DFT results

Compound; Space group; Method; Remark; Energy of mixing from Hf2Ti2BiSb and Hf2Ti2AsSb in the I4mm structure [meV/atom]
orthorhombic Hf4Ti4BiAsSb2; Amm2, no. 38; HSE06; doubtful: the cell and its end members may not have kept one structure; 26.92